InGaZnO4 (amorphous, low density, 4.75 g/cm³), In atom (bonded to 6 O; 3.32 Å from the defect) at interstitial H (charge -1; as H on metal; nearest metals In at 1.9 Å, Zn at 1.9 Å, In at 2.3 Å, Ga at 3.1 Å and In at 3.3 Å) by r²SCAN (remark: not checked against measurements; a learned potential made the glass; usually not the lowest form at this charge; includes a lasting rearrangement of the glass; without the cell's charged background, about 0.2 eV higher per unit of positive charge; with the core hole its sign may differ) => initial-state chemical shift of the In 1s binding energy from its mean in the defect-free film -0.15 eV, In 1s binding energy shift in the initial-state approximation, relative to the same atom without the defect 0.05 eV